rev-vdW-DF2 predicts that the Si-terminated MoSi₂(101̄1) slab (hexagonal bulk structure) with CHCHCHCCH adsorbed (remark: this method missed its lab check) has a formation energy with CH₄(g) and H₂(g) as reference states of 5.01 eV.
optB88-vdW//rev-vdW-DF2 predicts that Pt(PF₃)₂ on the silicon-terminated PtSi(011) surface, Miller index referred to axes b < a < c (remark: the same calculation in rev-vdW-DF2 missed its lab check) has a formation energy w.r.t. Pt(s) + HF(g) + PH₃(g) + H₂(g) of -5.54 eV.
r2SCAN+rVV10//rev-vdW-DF2 gives CH on CHC-precovered Rh(111) (3.0 CHC/nm²) (1.01 nm² cell) (remark: the same calculation in rev-vdW-DF2 missed its lab check on clean surfaces; the slab's lower magnetic state isn't used) a formation energy with CH₄(g) and H₂(g) as reference states of 0.83 eV and a ΔE_ads relative to the clean surface (positive = weaker adsorption) of 0.23 eV.
rev-vdW-DF2 gives CH₂C(O)O on Mo(111) (remark: this method missed its lab check) a ΔE_form with CH₄, H₂O and H₂ gases as the energy reference of 0.17 eV.
r2SCAN+rVV10//rev-vdW-DF2 gives adsorbed Ru(CO)₂ on Al-terminated RuAl(100) (remark: the same calculation in rev-vdW-DF2 missed its lab check) a formation energy w.r.t. Ru(s) + CH₄(g) + H₂O(g) + H₂(g) of 3.11 eV.
hybrid DFT (HSE06) gives one added water molecule (whole or as two hydroxyls) in amorphous In-Ga oxide (In:Ga = 1:2) (at a site beside a void where it rests at charge 0 as two hydroxyls, with O bonded to Ga at 1.92 Å, Ga at 2.12 Å, In at 2.48 Å, and O bonded to Ga at 1.98 Å, Ga at 1.98 Å, Fermi level at the conduction band minimum, against water vapour) (remark: a learned potential made the glass; not checked against measurements, and a related check on crystals missed; without dispersion; one site in one model) an energy required to form the defect in charge state 0 of -0.91 eV.
hybrid DFT (HSE06) gives interstitial H in non-crystalline InGaZnO₄ (mean over sites, Fermi level at the conduction band minimum, against ½H2) (remark: a learned potential made the glass; not checked against measurements; some of its traps are shallow in r2SCAN, and may ionise in a larger cell) an energy required to form the defect in charge state -1 of 0.70 eV.
DD-PBE0 predicts that F interstitial in amorphous In-Zn-O (In:Zn = 1:3) (at a site where it rests at charge -1 as a fluoride ion, with F bonded to Zn at 2.04 Å, In at 2.31 Å, Zn at 2.36 Å, Fermi level at the conduction band minimum, against ½F2) (remark: a learned potential made the glass; not checked against measurements; one site in one model) has an energy required to form the defect in charge state -1 of -3.21 eV.
RPBE//rev-vdW-DF2 predicts that CH₃C(O)NC on Ir(111) (remark: the same calculation in rev-vdW-DF2 missed its lab check) has a formation energy relative to CH₄(g), NH₃(g), H₂O(g) and H₂(g) of 4.75 eV.
optB88-vdW//rev-vdW-DF2 predicts that CH₂C(C)CH₂ on Ru(101̄1) (remark: the same calculation in rev-vdW-DF2 missed its lab check) has a formation energy with CH₄(g) and H₂(g) as reference states of 2.83 eV.
r2SCAN+rVV10//rev-vdW-DF2 predicts that COOH adsorbed on Sc/Si-terminated ScSi(010) (axes c < a < b) (remark: the same calculation in rev-vdW-DF2 missed its lab check; the program warned about an electronic state) has a ΔE_form with H₂O, CH₄ and H₂ gases as the energy reference of 0.81 eV.
optB88-vdW//rev-vdW-DF2 predicts that adsorbed SiCl₃ on Si-terminated NbSi₂(101̄2) (remark: the same calculation in rev-vdW-DF2 missed its lab check) has a ΔE_form with HCl, SiH₄ and H₂ gases as the energy reference of -3.36 eV.
r2SCAN+rVV10//rev-vdW-DF2 predicts that Al(N(CH₃)₂)F/IrAl(110) (Al/Ir termination) (remark: the same calculation in rev-vdW-DF2 missed its lab check) has an E_f [Al(s)/CH₄(g)/NH₃(g)/HF(g)/H₂(g) references] of -2.22 eV.
optB88-vdW//rev-vdW-DF2 gives the adsorption system AlH₂(N(CH₃)₃) on copper (111) (remark: the same calculation in rev-vdW-DF2 missed its lab check; some starts fell apart, so it may be short-lived) a formation energy w.r.t. Al(s) + CH₄(g) + NH₃(g) + H₂(g) of 0.94 eV.
HISS predicts that N_O in a-Ga₂O₃ (at an O site originally bonded to Ga at 1.85 Å, Ga at 1.85 Å, Ga at 1.96 Å, Fermi level at the conduction band minimum, against ½N2 and ½O2) (remark: a learned potential made the glass; not checked against measurements, and a related check on crystals missed; a single hole may be bound too weakly; one site in one model) has an energy required to form the defect in charge state 0 of 5.11 eV.
optB88-vdW//rev-vdW-DF2 gives SiCH3 adsorbed on Si-terminated ZrSi2(021) (axes c < a < b) (remark: the same calculation in rev-vdW-DF2 missed its lab check) a ΔE_form with CH₄, SiH₄ and H₂ gases as the energy reference of -0.45 eV.
HISS predicts that In_Al point defect close to the interface of amorphous Al₂O₃ on amorphous InGaZn₄O₇ (0.9 Å into the amorphous Al2O3 from interface 1, at a site bonded to 4 O, Fermi level at the VBM of amorphous InGaZn4O7, against tetragonal In and fcc Al) (remark: one site in one model; not converged with the cell's size; a hybrid's energy for a metal is a doubtful reference; not checked against measurements) has a formation energy of the +1 charge state of 3.47 eV.
optB88-vdW//rev-vdW-DF2 predicts that surface-bound Rh(CH₃C(CH₂)CH₃)Cl₂ on RhAl(110) with mixed aluminum–rhodium termination (remark: the same calculation in rev-vdW-DF2 missed its lab check; some starts fell apart, so it may be short-lived) has a formation energy w.r.t. Rh(s) + CH₄(g) + HCl(g) + H₂(g) of 0.75 eV.
rev-vdW-DF2 predicts that CH₃N(CH₃)CH₂CN(CH₃)CH₃ on Co(0001) (remark: this method missed its lab check) has a ΔE_form with CH₄, NH₃ and H₂ gases as the energy reference of 4.96 eV.
hybrid DFT (HSE06) gives interstitial C near the interface of SiO2 on the polar faces of 4H-SiC (4.5 Å into the amorphous SiO2 from interface 2, the C face, (000-1), of 4H-SiC against SiO2, bonded to 1 O + 1 Si at charge +2, bonded to 1 O + 2 Si at charge -2, Fermi level at the VBM of 4H-SiC, against graphite) (remark: one site in one model; includes a wider rearrangement of the stack; not converged with the cell's size; not checked against measurements) a formation energy of the -2 charge state of 11.20 eV.
optB88-vdW//rev-vdW-DF2 gives Ni(cyclo[CCHCHCHCH]) adsorbed on Ni/Si-terminated NiSi(111) (remark: the same calculation in rev-vdW-DF2 missed its lab check) a formation energy w.r.t. Ni(s) + CH₄(g) + H₂(g) of 4.56 eV.
DD-PBE0 predicts that the Cl_O defect in a-In-Ga-Zn-O with a cation ratio of In:Ga:Zn = 1:3:6 (at an O site originally bonded to Zn at 1.93 Å, Zn at 1.98 Å, Zn at 2.00 Å, Zn at 2.11 Å, Fermi level at the conduction band minimum, against ½Cl2 and ½O2) (remark: a learned potential made the glass; not checked against measurements; one site in one model) has an energy required to form the defect in charge state +1 of 1.68 eV and an energy required to form the defect in charge state -1 of 2.76 eV.
RPBE//rev-vdW-DF2 gives Ti(NH2)Cp adsorbed on N/Ti-terminated TiN(100) (remark: the same calculation in rev-vdW-DF2 missed its lab check) a formation energy w.r.t. Ti(s) + CH₄(g) + NH₃(g) + H₂(g) of 5.17 eV.
hybrid DFT (HSE06) gives oxygen vacancy near the a-SiO₂/a-InGaZnO₄ interface (model 2) (2.3 Å into the amorphous InGaZnO4 from interface 1, at a site bonded to 1 Ga + 1 In + 1 Zn, Fermi level at the VBM of amorphous InGaZnO4, against O2 molecules) (remark: one site in one model; the defect moves or rebonds away from this site; not converged with the cell's size; an unsure charge correction; a lower structure may be missing; not checked against measurements) a formation energy of the +2 charge state of -2.72 eV.